Formula & Space group & System & Method & Remark & Result \\
\hline
LiBaGaP$_{2}$ & C2/m & (100) slab, 16.2 Å film & hybrid DFT (HSE06) & - & calculated minimum direct band gap 1.167 eV \\
Ti5C4O & Immm & - & hybrid DFT (HSE06) & doubtful: it includes the strain energy of another functional's geometry & E$_{f}$ -1.40 eV atom⁻¹ \\